Calculated properties

SrPb$_{2}$PtO$_{6}$ (space group P2$_{1}$/c, No. 14)
functional: r2SCAN
plasma frequency ω$_{p}$: 1.48 eV
rms Fermi velocity ⟨v_F²⟩^(1/2): 2.45 ×10⁵ m/s
resistivity–mean free path product (ρλ): 58.6 ×10⁻¹⁶ Ω m²
smallest principal plasma frequency: 0.93 eV
maximum Drude plasma frequency: 1.74 eV
figure of merit ρλ along the optimal transport axis: 41.4 ×10⁻¹⁶ Ω m²

Na$_{2}$U$_{2}$O$_{7}$ (space group C2/m, No. 12)
functional: r2SCAN
stiffness coefficient c$_{46}$: -9.4 GPa

Sc$_{2}$CuIn (space group P4/mmm, No. 123)
functional: r2SCAN
⟨V$_{Bader}$⟩(Sc): 12.4 Å³
⟨V$_{Bader}$⟩(Cu): 23.4 Å³
⟨V$_{Bader}$⟩(In): 30.4 Å³

Ba$_{4}$Pd$_{3}$Au (space group Pmm2, No. 25)
functional: r2SCAN
stiffness coefficient c$_{44}$: 19.0 GPa
stiffness coefficient c$_{55}$: 13.9 GPa
stiffness coefficient c$_{66}$: 17.9 GPa

AgTeS$_{2}$O$_{8}$ (space group C2/m, No. 12)
functional: r2SCAN+rVV10
stiffness coefficient c$_{44}$: 19.5 GPa
stiffness coefficient c$_{55}$: 10.5 GPa
stiffness coefficient c$_{66}$: 13.5 GPa
stiffness coefficient c$_{15}$: 6.9 GPa
stiffness coefficient c$_{25}$: 7.2 GPa
stiffness coefficient c$_{35}$: -0.2 GPa

Ta5Rh4Pd (space group P4/mmm)
functional: r2SCAN
formation energy from the elements: -0.46 eV/atom

AgZnAl$_{2}$ (space group P4mm, No. 99)
functional: r2SCAN
lightness in the CIE L*a*b* color space: 91
a*: -2
CIE b*: -2
metric chroma C*$_{ab}$: 2

K$_{3}$YU$_{2}$Te$_{6}$ (space group C2/m, No. 12)
functional: r2SCAN+rVV10 shifted to the HSE06 gap
calculated optical absorption onset relative to E$_{g}$: 0.03 eV
direct absorption edge (α = 10 μm⁻¹): 1.44 eV
coefficient of direct absorption for 589 nm light: 4.7 per μm
limiting efficiency of a 0.5-micrometre-thick solar cell based on the direct absorption spectrum: 30.8 %

SrSn$_{3}$Se$_{4}$ (space group Pm, No. 6)
functional: r2SCAN+rVV10
effective hole mass parallel to b: 0.18 m0
effective hole mass along a direction 3° from the a axis: 0.19 m0
hole effective mass at 3° from the normal to the ab plane: 3.0 m0

Sr$_{3}$Mg$_{7}$Ge$_{4}$ (space group C2/m, No. 12)
functional: r2SCAN
lightness in the CIE L*a*b* color space: 77
a*: 1
CIE b*: -2
metric chroma C*$_{ab}$: 2

Y$_{3}$In$_{3}$TiS$_{8}$ (space group R$\bar{3}$m, No. 166)
functional: r2SCAN+rVV10
plasma frequency ω$_{p}$: 0.26 eV
rms Fermi velocity ⟨v_F²⟩^(1/2): 2.07 ×10⁵ m/s
smallest principal plasma frequency: 0.21 eV
maximum Drude plasma frequency: 0.32 eV

CsPu$_{2}$Cl$_{7}$ (space group Cmmm, No. 65)
functional: r2SCAN+U
zz component of the Cs electric-field-gradient tensor in its principal axis system: -3.88 ×10²¹ V/m²
Cs quadrupolar asymmetry parameter η$_{Q}$: 0.67
Cs quadrupolar coupling constant C$_{Q}$ (absolute value): 0.322 MHz
highest Cs NQR frequency: 0.066 MHz

Fe$_{4}$Pt$_{5}$Al (space group P4/mmm, No. 123)
functional: r2SCAN
lightness in the CIE L*a*b* color space: 81
a*: -2
CIE b*: 3
metric chroma C*$_{ab}$: 4

Ba$_{2}$RuO$_{2}$Se$_{2}$ (space group C2/m, No. 12)
functional: r2SCAN
energy above the convex hull: 57 meV per atom
cohesion energy: 4.92 eV/atom
mass density: 6.04 g cm⁻³

CuSc$_{5}$Se$_{4}$ (space group I4/m, No. 87)
functional: r2SCAN
unscreened Drude plasma energy: 1.96 eV
minimum unscreened plasma energy over polarizations: 1.62 eV
lowest-energy plasmon: 11.41 eV
−ε$_{1}$/ε$_{2}$ at 633 nm: 0.05
total solar absorptance of an opaque surface: 54 %
T$_{vis}$ of a 10 nm film: 50 %

YNi4Pt8 (space group I4/mmm)
functional: r2SCAN
magnetization: 0.34 T
spin polarisation at the Fermi level: -68 %